First-principles data

Compound	Space group	System	Theory	Result
Mn2La3C3	I4/mmm	-	r2SCAN meta-GGA	formation enthalpy -0.10 eV/atom
Al2GaCo	C2/m	-	r2SCAN meta-GGA	magnetic moment per atom 0.00 μB per atom
NiCrSm2Si4	Pmmn	(012) face	r2SCAN meta-GGA	electron work function 2.95 eV
Rh2ZrS5	C2/c	-	r2SCAN+rVV10	theoretical density 5.15 g/cm³; energy above the convex hull of competing phases 148 meV per atom; crystal binding energy relative to isolated atoms 5.06 eV/atom; electronic density of states at the Fermi level N(EF) 0.08 per eV per atom
HgCs2P	R-3m	(01-12) face	r2SCAN+rVV10	surface energy γ 0.27 J/m^2
IrGaScFeO6	P31m	-	HSE06 hybrid DFT	calculated smallest valence-to-conduction band separation at the same k-point 1.81 eV
Zr2SbP	P63/mmc	-	r2SCAN meta-GGA	bulk modulus B0 121 GPa
Sr8Ti5Re3O24	Pm-3m	-	r2SCAN+U	atomic volume 12.2 Å3/atom